Simulation summary

Compound, Space group, System, Functional, Remark, Density of states within about 0.4 eV of the Fermi level [states/eV per atom]
Ru₈SeCl₁₉Br₄, Amm2, -, rev-vdW-DF2, -, 0.714
NiAs-type titanium(II) selenide, -, "Cr substituting for Ti, 1 in 18", HSE, "doubtful: the cells may be in different spin or electronic states, so their differences needn't come from the stated change", 0.335
Pt₂Ta₅Ti, P4̄m2, "neutral Ta-on-Ti antisite, 32-atom cell", HSE, -, 0.656
GaV₅Ge₂, C2/c, "neutral vanadium vacancy (6-fold site), 32-atom cell", r²SCAN, -, 0.795
delafossite CoPdO₂, -, "Sc substituting for Co, 1 in 7", r²SCAN, -, 0.189
La2Ni2GeSi, P4mm, "neutral Ni vacancy, 24-atom cell", rev-vdW-DF2, -, 0.902
Sn₃Ge₅, Pmm2, "neutral Sn vacancy (site 2 of 3), 32-atom cell", rVV10, -, 0.235
Cu₈Ni₄Sr, I4/mmm, -, LDA, -, 0.632
Pb₂Y₁₂As₇Sb₇, R3̄, far pair, OFR2, -, 0.316
Sn₁₇GaAg₉, I4mm, -, HSE, -, 0.339
BiAu₂Sr₂, P4/mbm, -, HISS, -, 0.428
Ca2AgSi3, Fmmm, -, r2SCAN-L, -, 0.205
Ga₂CuTa, P4/mmm, "Ge substituting for Ga, 1 in 16", GGA-PBEsol, -, 0.272
Rh₈AgW₃, P1, close pair, r2SCAN+SOC, -, 0.683
CoNb₃, Pm3̄n, -, GGA-PBEsol, -, 1.045
Sc₅Sb₄Se, Immm, "neutral native Sb interstitial, 30-atom cell", HSE, -, 0.211